Calculated properties

We ran mBEEF on InAlS2 (space group Ima2) (remark: doubtful: it includes the strain energy of another functional's geometry) and found that its heat of formation is -0.90 eV per atom.
When tetragonal Hg5SeTe4 (space group I-4) is calculated with MS1 (remark: doubtful: it includes the strain energy of another functional's geometry), the heat of formation is -0.23 eV per atom.
When tetragonal MoRh (space group P4/mmm) is calculated with PET-OMat-S (machine-learned potential), the heat of formation is -0.18 eV per atom.
We ran DFT-PBEsol on hexagonal ZnWN2 (space group P63/mmc) and found that its heat of formation is -0.41 eV per atom.
We ran PET-OMat-S (machine-learned potential) on SnPb5SeTe5 (space group Pm) and found that its heat of formation is -0.41 eV per atom.
We ran rev-vdW-DF2 on monoclinic TaMo3Se2S4Te2 (space group Cm) (remark: doubtful: it includes the strain energy of another functional's geometry) and found that its heat of formation is -0.76 eV per atom.
We ran MACE-MPA-0 (machine-learned potential) on V2WFe (space group Fm-3m) and found that its heat of formation is -0.06 eV per atom.
We ran DFT (r2SCAN) on Sc6IrO12 (space group R-3) and found that its heat of formation is -3.20 eV per atom.
We ran TPSS on monoclinic Sn4Ge4Se5Te3 (space group Pm) (remark: doubtful: it includes the strain energy of another functional's geometry) and found that its heat of formation is -0.30 eV per atom.
We ran vdW-DF2 on orthorhombic W4Mo4Cr (space group Fmmm) (remark: doubtful: it includes the strain energy of another functional's geometry) and found that its heat of formation is 0.10 eV per atom.
We ran hybrid DFT (HSE06) on rhombohedral Ba2PtGa (space group R3m) (remark: doubtful: it includes the strain energy of another functional's geometry) and found that its heat of formation is -0.70 eV per atom.
We ran r2SCAN+D3(BJ)-ATM on tetragonal Sc3Cu2 (space group P4/mmm) (remark: doubtful: it includes the strain energy of another functional's geometry) and found that its heat of formation is -0.21 eV per atom.
When L12 NbRh3 is calculated with mBEEF (remark: doubtful: it includes the strain energy of another functional's geometry), the heat of formation is -0.61 eV per atom.
We ran MACE-MPA-0 (machine-learned potential) on orthorhombic Fe5Ga (space group Cmmm) and found that its heat of formation is -0.06 eV per atom.
We ran DFT-PBEsol on tetragonal La4PdNi (space group P4/mcc) and found that its heat of formation is -0.31 eV per atom.
When thortveitite-type Mn2V2O7 is calculated with hybrid DFT (HSE06), the heat of formation is -2.34 eV per atom.
We ran optB88-vdW on a nanosheet of monoclinic HfTiTe4 (space group P2/m) (1-layer-thick film) and found that its heat of formation is -0.72 eV per atom.
We ran DFT-PBEsol on HfZrBi (space group I4mm) and found that its heat of formation is -0.28 eV per atom.
We ran hybrid DFT (HSE06) on Ba2CdAs2 (space group Ibam) and found that its heat of formation is -1.06 eV per atom.
When monoclinic Ba5Bi2O2 (space group C2/m) is calculated with SevenNet-l3i5 (machine-learned potential), the heat of formation is -1.65 eV per atom.
We ran DFT-PBEsol on rhombohedral RbLi2YCl6 (space group R-3) and found that its heat of formation is -2.13 eV per atom.
We ran DFT-PBEsol on half-Heusler HfPtPb (space group F-43m) and found that its heat of formation is -0.67 eV per atom.
We ran r2SCAN+rVV10+SOC on HfTa2MoC4 (space group I-4m2) and found that its heat of formation is -0.65 eV per atom.
When tetragonal IrRh2 (space group I41/amd) is calculated with r2SCAN+SOC (remark: doubtful: it includes the strain energy of another functional's geometry), the heat of formation is -0.02 eV per atom.